Compound; Case; Theory; Remark; Log10 of the forward rate constant in s⁻¹ (200 °C); Log10 of the forward rate constant in s⁻¹ (300 °C); Log10 of the forward rate constant in s⁻¹ (400 °C); Log10 of the backward rate constant in s⁻¹ (300 °C, per site at unit coverages)
reaction Co(acac)* → Co(CH3C(O)CC(CH3)O)* + H* on Co/Si-terminated CoSi2(110); acac: acetylacetonate; harmonic transition-state theory on optB88-vdW//rev-vdW-DF2; "the same calculation in rev-vdW-DF2 missed its lab check on barriers; the surface itself rearranges; DFT didn't follow the whole path"; 6.1; 7.4; 8.2; 6.1